Simulation summary

Crystal	System	Functional	Remark	⁶⁷Zn isotropic hyperfine interaction A_iso [MHz]	⁶⁷Zn anisotropic hyperfine constant b (A∥ = a + 2b) [MHz]
ZnO	(N_O + N_O) complex, charge -1, spin 1/2, about Cs symmetry, nucleus: Zn with 1 N at 1.96 Å and 3 O at 1.98 to 2.00 Å, 1.96 Å from the atom with the most spin	HSE06 hybrid DFT	the isotropic part lacks core polarization	17.8	4.75